We ran ωB97M-V without VV10//ωB97X-D3(BJ) on gaseous TaOBr2 (name: dibromooxotantalum) (remark: not checked against measurements) and found that its static isotropic electronic polarizability α_iso is 12.6 Å3.
We ran LAK on r²SCAN geometries on an In atom (bonded to 4 O; to 5 O without the defect; 2.82 Å from the defect) at an O vacancy holding two H (charge +2; as one H on metal and a hydroxyl; the missing O was bonded to 2 In, 1 Ga and 1 Zn; nearest metals In at 2.0 Å, Zn at 2.1 Å, Ga at 2.3 Å, In at 2.8 Å and Zn at 3.2 Å) in InGaZnO4 in the amorphous phase (remark: such values missed their lab check, which had only other elements; a learned potential made the glass; the sign means little, as η is near 1) and found that its quadrupole coupling constant C_Q of ¹¹⁵In is 252 MHz.
We ran scalar-relativistic r²SCAN on an isolated neutral Sb–Te atom pair (μ < 0 if Te is δ−, lowest-energy electronic solution found) and found that its dipole moment with the atoms 2.4 Å apart is -0.75 D.
When CSi (P63mc) (4H, uniaxial tensile stress along [10-10]) is calculated with PBEsol (remark: the same calculation in r2SCAN missed its lab check), the theoretical tensile strength, taken at the first true-stress peak is 52.9 GPa.
We ran r²SCAN+rVV10 on an inhibitor layer of pyrrole (bound by pyrrole + OH* → C4H4N* + H2O) on amorphous Al2O3 surface with an OH density of 7.2 nm⁻² (1.11 nm² supercell, coverage of 0.9 molecules/nm²) (remark: one patch of a glass that a learned potential made; sensitive to the site; the slab has a lower form; this layer may not form) and found that its van der Waals surface coverage is 0.24, its diameter of the largest gap in the layer is 8.3 Å and its mean z_top of the molecules above the surface is 2.2 Å.
We ran scalar-relativistic r²SCAN on an isolated neutral Cl–Bi atom pair (different orbitals for different spins, lowest state found) (remark: spin-contaminated, so the true ground state's may differ) and found that its net number of unpaired electrons at 0.6 Å is 2.
We ran ωB97M-V//ωB97X-D3(BJ) on the gas-phase ion-pair formation e⁻ + GeMe3(SiCl3) → GeMe3⁺ + SiCl3⁻ + e⁻ (remark: not checked against measurements) and found that its thermodynamic energy threshold E_thr at 0 K is 6.58 eV.
When the activated complex in the gas-phase protolytic reaction between NbI5 and HCOOH that yields Nb(HCOO)I4 and HI (singlet-state reaction) is calculated with ωB97X-D3(BJ), the incipient H–I bond distance is 1.61 Å and the Mayer bond order of the developing hydrogen–iodine bond is 0.95.
When one added water molecule (whole or as two hydroxyls) in amorphous In-Zn oxide (In:Zn = 1:5) (at a site beside a void where it rests at charge 0 as two hydroxyls, with O bonded to Zn at 1.94 Å, Zn at 2.08 Å, Zn at 2.12 Å, and O bonded to Zn at 1.95 Å, Zn at 1.99 Å, Zn at 2.44 Å, Fermi level at the conduction band minimum, against water vapour) is calculated with HISS (remark: a learned potential made the glass; not checked against measurements, and a related check on crystals missed; without dispersion; one site in one model; includes a lasting rearrangement of the glass), the defect formation energy, q = 0 is -1.62 eV.
We ran DD-r²SCAN on Zn on Si's site in Si2N2O (Cmc21) (net spin 1 μB at charge -1 and 0 μB at charge -2) (remark: such values missed their lab check) and found that its PL band width W(0 K) for electron capture by the -1 state is 0.67 eV and its free-to-bound emission linewidth at 0 K (hole capture in charge state -2) is 0.61 eV.
When Al(N(CH3)2)Br(ad) dissociation to AlBr(ad) + N(CH3)2(ad) over Al3Ti(110) with Al termination is calculated with rev-vdW-DF2 (remark: this method missed its lab check), the ETS − EIS, with the adsorbed reactant as initial state is 0.99 eV.
When the gas-phase oxidative addition Ru(CO)3 + CH3CH2I → Ru(C2H5)I(CO)3 is calculated with ωB97M-V//ωB97X-D3(BJ), the κ_Eck at 100 °C for the highest-lying TS is 1, the κ_Eck at 200 °C for the highest-lying TS is 1, the κ_Eck at 300 °C for the highest-lying TS is 1 and the κ_Eck at 400 °C for the highest-lying TS is 1.
We ran transition-state theory on rev-vdW-DF2//r²SCAN+rVV10 on RuO4 adsorbed on a full inhibitor layer of iodoethane (bound by EtI → C2H4* + I* + ½ H2; 2.5 per nm²), less one molecule per cell, on bare ruthenium(0001) (1.57 nm² periodic slab model) (remark: not checked against measurements; with estimated vibrations) and found that its Arrhenius parameter Ea of molecular desorption at 250 °C is 4.05 eV, its log10(k_des/s⁻¹) for molecular desorption at 150 °C is -30.6, its log10(k_des/s⁻¹) for molecular desorption at 250 °C is -21.3 and its log10(k_des/s⁻¹) for molecular desorption at 350 °C is -15.1.
We ran r²SCAN+rVV10 on rev-vdW-DF2 geometries on an ordered monolayer of the phosphonic acid C6H7O3P (R-PO(OH)2 → RPO3* + H2, R = phenyl) on adsorbate-free TiN(100) (remark: this kind of calculation missed its lab check) and found that its grafting density σ with minimum energy per molecule (σ = 3.2, 3.74 or 4.48) is 3.20 molecules/nm².
We ran r²SCAN-D4//ωB97X-D3(BJ) on the gas-phase dissociative ionization e⁻ + RhCp(CO)(SMe2) → Rh(CO)(SMe2)⁺ + Cp + 2 e⁻ (remark: not checked against measurements; a ground state's spin is unsure) and found that its thermodynamic energy threshold E_thr at 0 K is 10.09 eV.
When the gas-phase dissociative electron attachment e⁻ + SeH(iPr) → Se(iPr) + H⁻ is calculated with CCSD(T)//ωB97X-D3(BJ) (remark: not checked against measurements), the thermodynamic energy threshold E_thr at 0 K is 2.50 eV.
We ran PBEsol (partly with r²SCAN force constants) + T-matrix and Boltzmann transport on P(Ga) in wurtzite GaN (P63mc) (defects of charge +2 at 1×10²⁰ cm⁻³, no scattering by free electrons or holes, mean over crystal directions) (remark: the same calculation in r2SCAN missed its lab check on dopants that give free carriers; the defect's scattering is probably a little low) and found that its relative decrease in lattice thermal conductivity κL at 300 K is 38 % and its increase in thermal resistivity at 300 K is 2.7 m K/kW.
We ran rev-vdW-DF2 on the reaction CH3NCCH2* → CH3NC* + CH2* on Si-terminated MnP-type RhSi(011) (axes b < a < c) (remark: not checked against measurements) and found that its reaction energy with each species adsorbed separately is 0.86 eV.
We ran RPBE on r²SCAN geometries on vacancy-mediated platinum diffusion in Si2W (I4/mmm) (at a W lattice site with a paired W vacancy, rich limits bounded by the pure elements or by spontaneously forming vacancies, no competing compounds included) (remark: the same calculation in r2SCAN missed its lab check; may not be converged with the cell's size; an upper bound; diffusion in real samples may be far faster) and found that its diffusion activation energy at the equilibrium vacancy concentration under W-rich conditions is 8.66 eV and its diffusion activation energy at the equilibrium vacancy concentration under Si-rich conditions is 7.75 eV.
We ran optB88-vdW//rev-vdW-DF2 on the reaction Ru(tmm)(CO)3* → Ru(tmm)(CO)2* + CO* on Ru/Si-terminated CsCl-type RuSi(110) (tmm: trimethylenemethane) (remark: the same calculation in rev-vdW-DF2 missed its lab check; the saddle is mainly another motion than the bond's breaking) and found that its ETS − EIS, with the adsorbed reactant as initial state is 0.83 eV and its energy of the activated complex relative to the reactant in the gas phase is 0.27 eV.
When vacancy-mediated nickel diffusion in B2Ti (P6/mmm) (at a Ti lattice site with a paired Ti vacancy, rich limits bounded by the pure elements or by spontaneously forming vacancies, no competing compounds included) is calculated with r2SCAN (remark: this method missed its lab check; may not be converged with the cell's size; an upper bound; diffusion in real samples may be far faster), the diffusion activation energy at the equilibrium vacancy concentration under Ti-rich conditions is 9.86 eV and the diffusion activation energy at the equilibrium vacancy concentration under B-rich conditions is 6.49 eV.
When a Zn(Si)-C(Si) pair in diamond cubic Si (charge 0, spin 1, about C3v symmetry, nucleus: Zn with 1 C at 2.08 Å and 3 Si at 2.55 to 2.56 Å, part of the defect, 2.55 Å from the atom with the most spin) is calculated with DD-PBE0 on HSE06 geometries (remark: the isotropic part lacks core polarization), the a_iso(⁶⁷Zn) is -15.1 MHz and the ⁶⁷Zn anisotropic hyperfine constant b (A∥ = a + 2b) is -3.49 MHz.
We ran RPBE on NiAl (Pm-3m) (in tension along [211], other stresses relaxed) and found that its tensile Cauchy stress σ at a strain of 1% is 1.72 GPa, its tensile Cauchy stress σ at a strain of 2.5% is 3.92 GPa, its tensile Cauchy stress σ at a strain of 5% is 6.79 GPa, its tensile Cauchy stress σ at a strain of 7.5% is 8.92 GPa, its tensile Cauchy stress σ at a strain of 10% is 10.5 GPa and its tensile Cauchy stress σ at a strain of 12.5% is 11.6 GPa.
We ran r2SCAN on h-BN-like Al0.67Sc0.33N with 12.5% Ge and 4.17% compensating vacancies on the cation sublattice, constrained to be planar (no applied stress, one SQS realization with cell contents Al24Sc16Ge6N48) (remark: not checked against measurements) and found that its energy difference from the wurtzite phase, E − E_wurtzite is 122.2 meV per formula unit.